Computed values

Rb2CdAsH (P21/m) by r2SCAN+rVV10 shifted to the HSE06 gap => calculated onset above band gap 0.17 eV, onset of direct absorption at 10 per μm 2.37 eV, direct absorption at 589 nm 0.00 per μm, efficiency of an ideal solar cell 0.5 μm thick by direct absorption 16.2 %
TiFe2Li2O5 (P1) by r2SCAN+U shifted to the HSE06 gap => refractive index at 589 nm (at 36° from b) 2.45, refractive index at 589 nm (at 27° from c) 2.50, refractive index at 589 nm (at 54° from b) 2.55
PtIr2B2 (I4/mmm) by r2SCAN (remark: metallic, and in good metals electrons carry most of the heat) => bulk over shear modulus 2.22, longitudinal sound speed 5.04 km/s, transverse sound speed 2.67 km/s, mean sound speed 2.99 km/s, Debye temperature 393 K, minimum lattice thermal conductivity 1.1 W/(m K)
Nb4C2AsS (P-6m2) by r2SCAN => plasma frequency 4.65 eV, rms Fermi velocity 5.61 ×10⁵ m/s, resistivity times mean free path 14.0 ×10⁻¹⁶ Ω m², lowest plasma frequency 3.49 eV, highest plasma frequency 5.14 eV, resistivity times mean free path along best axis 11.6 ×10⁻¹⁶ Ω m²
GdFeO3-type barium zirconium sulfide by GW (G₀W₀@r2SCAN) => calculated band gap 2.07 eV; vs measured: band gap 1.73 eV (perovskite, direct, UV-Vis and photoluminescence)
Pd3Mn (I4/mmm) by r2SCAN => colour CIELAB (L*) 82, colour CIELAB (a*) -1, colour CIELAB (b*) -1, colour CIELAB (C*) 1
Al4Mn5V (P4/mmm) by r2SCAN => interband ε2 (0.5 eV) 49, interband ε2 (0.75 eV) 26, interband ε2 (1 eV) 19, interband ε2 (1.25 eV) 20, interband ε2 (1.5 eV) 20, interband ε2 (2 eV) 17
IrSr3NaO6 (R-3c) by r2SCAN => sizes of spin moments (with spin-orbit coupling, Ir) 0.72 μB
Co2B (dicobalt boride) (I4/mcm) by r2SCAN => field gradient Vzz (Co) 2.89 ×10²¹ V/m², field gradient's asymmetry (Co) 0.51, quadrupole coupling size (Co) 29.4 MHz, highest NQR line (Co) 6.13 MHz, field gradient Vzz (B) 0.71 ×10²¹ V/m², field gradient's asymmetry (B) 0.00
In3Mo4Sc2C3 (C2/c) by r2SCAN => formation energy -0.35 eV per atom
Sc2MgAu2 (P4/mbm) by r2SCAN => nearest neighbours (Sc–Au) 2.80 Å, nearest neighbours (Mg–Au) 2.98 Å
CaGaBi2 (P4/mmm) by r2SCAN+rVV10 => width of hyperbolic range 0.00 eV, mean interband ε2 from 800 to 2500 nm 47